Calculated properties

Q: What does r²SCAN+rVV10 give for O<sub>6</sub>PbTi<sub>2</sub> (P-31m)?
A: The energy above the lowest-energy combination of other phases is 14 meV/atom.

Task: estimate the r²SCAN result for Ba<sub>5</sub>O<sub>18</sub>Pb<sub>2</sub>SnSrTi<sub>3</sub> (P1).
Answer: energy above the lowest-energy combination of other phases 27 meV/atom

Q: What does r²SCAN give for Bi<sub>12</sub>O<sub>36</sub>Sc<sub>10</sub>SrZr (P1) (remark: with spin-orbit coupling)?
A: The energy above the lowest-energy combination of other phases is 41 meV/atom.

Q: What does r²SCAN+rVV10 give for CdF<sub>23</sub>Mg<sub>8</sub>Na<sub>7</sub>O (Pm)?
A: The energy above the lowest-energy combination of other phases is 29 meV/atom.

Q: What does r²SCAN give for GaPt<sub>4</sub>Rh<sub>2</sub>Th<sub>2</sub> (C2/m) (remark: with spin-orbit coupling)?
A: The energy above the lowest-energy combination of other phases is 41 meV/atom.

Q: What does r²SCAN give for GaLa<sub>2</sub>N<sub>2</sub> (P2<sub>1</sub>/m)?
A: The energy above the lowest-energy combination of other phases is 49 meV/atom and the electronic density of states at the Fermi level N(E<sub>F</sub>) is 0.14 per eV per atom.

Q: What does r²SCAN give for Se<sub>4</sub>Tl<sub>2</sub>Zn<sub>3</sub> (Ibam) (remark: with spin-orbit coupling)?
A: The energy above the lowest-energy combination of other phases is 60 meV/atom.

Task: estimate the r²SCAN result for N<sub>3</sub>NbTa<sub>2</sub> (P-62m).
Answer: energy above the lowest-energy combination of other phases -6 meV/atom and electronic density of states at the Fermi level N(E<sub>F</sub>) 0.10 per eV per atom

Q: What does r²SCAN give for RbHf5N6 (P-3m1)?
A: The energy above the lowest-energy combination of other phases is 35 meV/atom and the electronic density of states at the Fermi level N(E<sub>F</sub>) is 0.22 per eV per atom.

Task: estimate the r²SCAN result for Ag<sub>3</sub>As<sub>2</sub>O<sub>7</sub> (Pnma).
Answer: energy above the lowest-energy combination of other phases 33 meV/atom and electronic density of states at the Fermi level N(E<sub>F</sub>) 0.32 per eV per atom

Task: estimate the r²SCAN result for Cu<sub>14</sub>H<sub>16</sub>HfNi<sub>15</sub> (P4).
Answer: energy above the lowest-energy combination of other phases 36 meV/atom and electronic density of states at the Fermi level N(E<sub>F</sub>) 0.29 per eV per atom

Task: estimate the r²SCAN result for BLi<sub>2</sub>NaO<sub>3</sub> (P2<sub>1</sub>/m).
Answer: energy above the lowest-energy combination of other phases 21 meV/atom

Q: What does r²SCAN give for Ga<sub>2</sub>Pt<sub>3</sub>Si<sub>4</sub> (P4/mbm) (remark: with spin-orbit coupling)?
A: The energy above the lowest-energy combination of other phases is 42 meV/atom.

Q: What does r²SCAN give for PdRh<sub>7</sub>TeZn<sub>6</sub> (P4mm)?
A: The energy above the lowest-energy combination of other phases is 41 meV/atom and the electronic density of states at the Fermi level N(E<sub>F</sub>) is 0.41 per eV per atom.

Q: What does r²SCAN+rVV10 give for BaF<sub>2</sub>HLaO (P4/nmm)?
A: The energy above the lowest-energy combination of other phases is 37 meV/atom.

Q: What does r²SCANh give for Cu15BeB16PSe31 (P1)?
A: The energy above the lowest-energy combination of other phases is 33 meV/atom.

Task: estimate the r²SCAN result for B<sub>2</sub>C<sub>2</sub>Mg (P-3m1).
Answer: energy above the lowest-energy combination of other phases 209 meV/atom

Q: What does r²SCAN give for Al<sub>3</sub>BeC<sub>36</sub>LiSi<sub>33</sub> (Cm)?
A: The energy above the lowest-energy combination of other phases is 37 meV/atom and the cohesive energy (E<sub>coh</sub>) is 6.26 eV per atom.

Q: What does r²SCAN give for Ge<sub>10</sub>Si<sub>9</sub>W<sub>10</sub> (I4/mmm) (remark: with spin-orbit coupling)?
A: The energy above the lowest-energy combination of other phases is 93 meV/atom.

Q: What does r²SCAN give for Bi5Ir3Mo12O48 (P1)?
A: The energy above the lowest-energy combination of other phases is 36 meV/atom.

Q: What does r²SCAN give for CoErSi (Pnma)?
A: The energy above the lowest-energy combination of other phases is 25 meV/atom.

Task: estimate the r²SCAN+rVV10 result for BeS<sub>4</sub>Zn<sub>3</sub> (I-42m).
Answer: energy above the lowest-energy combination of other phases 10 meV/atom

Q: What does HSE give for BaHf<sub>3</sub>O<sub>24</sub>V<sub>8</sub> (P-1)?
A: The energy above the lowest-energy combination of other phases is 53 meV/atom.

Q: What does r²SCAN+rVV10 give for Al<sub>2</sub>InSb<sub>3</sub> (P6<sub>3</sub>mc)?
A: The energy above the lowest-energy combination of other phases is 15 meV/atom.

Q: What does PBE0 give for Li<sub>47</sub>NO<sub>23</sub>Tc (Pm)?
A: The energy above the lowest-energy combination of other phases is 165 meV/atom.

Q: What does r²SCAN give for CoPPt (Pnma) (remark: with spin-orbit coupling)?
A: The energy above the lowest-energy combination of other phases is 81 meV/atom.

Q: What does r²SCAN+rVV10 give for NaTaTe<sub>2</sub> (P2<sub>1</sub>/m)?
A: The energy above the lowest-energy combination of other phases is 30 meV/atom and the cohesive energy (E<sub>coh</sub>) is 4.26 eV per atom.

Task: estimate the r²SCAN+rVV10 result for Al<sub>3</sub>SbSeTe<sub>2</sub> (Pca2<sub>1</sub>) (remark: with spin-orbit coupling).
Answer: energy above the lowest-energy combination of other phases 31 meV/atom

Task: estimate the HSE result for Be<sub>3</sub>Ge<sub>2</sub>N<sub>10</sub>Si<sub>3</sub>Zn<sub>2</sub> (Pmc2<sub>1</sub>).
Answer: energy above the lowest-energy combination of other phases 47 meV/atom

Q: What does r²SCAN+rVV10 give for Bi<sub>3</sub>S<sub>6</sub>Sb (P2<sub>1</sub>/m)?
A: The energy above the lowest-energy combination of other phases is 32 meV/atom.

Task: estimate the r²SCAN result for BaSrSiO4 (P212121).
Answer: energy above the lowest-energy combination of other phases -15 meV/atom

Q: What does r²SCAN give for N<sub>18</sub>NbTaV<sub>16</sub> (P-6m2)?
A: The energy above the lowest-energy combination of other phases is 25 meV/atom.